Simulation summary

rhombohedral Cs4OsO6 [#167] | DFT-r2SCAN | formation energy per atom: -1.54 eV atom⁻¹
tetragonal Nb6MoFe [#139] | DFT-r2SCAN | formation energy per atom: 0.00 eV atom⁻¹
rhombohedral Ba2Mn(BO3)2 [#166] | r2SCAN+U | formation energy per atom: -2.90 eV atom⁻¹
hexagonal Ba3Sr3Sb4As2 [#189] | r2SCAN+rVV10 | formation energy per atom: -1.20 eV atom⁻¹
rhombohedral BaPtZn2 [#160] | DFT-r2SCAN | formation energy per atom: -0.60 eV atom⁻¹
trigonal AgZnIn [#156] | DFT-r2SCAN | formation energy per atom: 0.07 eV atom⁻¹
monoclinic MgCoSi2O6 [#15] | r2SCAN+U | formation energy per atom: -2.76 eV atom⁻¹
cubic La12SnSi6 [#204] | DFT-r2SCAN | formation energy per atom: -0.64 eV atom⁻¹
tetragonal TbPt2Ge2 [#129] | DFT-r2SCAN | formation energy per atom: -0.95 eV atom⁻¹
tetragonal CaPd4P3 [#123] | DFT-r2SCAN | formation energy per atom: -0.74 eV atom⁻¹
monoclinic CuNiMnTe3 [#11] | r2SCAN+rVV10 | formation energy per atom: -0.27 eV atom⁻¹
tetragonal ScAgIn2 [#123] | DFT-r2SCAN | formation energy per atom: -0.36 eV atom⁻¹